bare (111)-oriented iridium surface, surface Ir atom (bonded to 9 Ir, and to Si of the adsorbate; 0.1 Å above the adsorbate-free surface's top heavy atom; one of 2 alike) beside reacted SiH2I2 (split into SiH (on Ir), H (on Ir) and 2 × I (on Ir)), areal coverage of 0.98 per square nanometer by r2SCAN ΔSCF on r2SCAN+rVV10 geometries (remark: its lab check passed, but had no case like this; other products may be lower) → Fermi-referenced Ir 4f7/2 XPS binding energy calibrated to a single measured peak 60.38 eV, Ir 4f7/2 chemical shift referenced to the substrate's own Ir 4f7/2 line -0.43 eV, Ir 4f7/2 CLS in the initial-state approximation, relative to the substrate peak -0.56 eV, Ir 4f7/2 XPS shift due to final-state effects, measured from the substrate's own peak 0.13 eV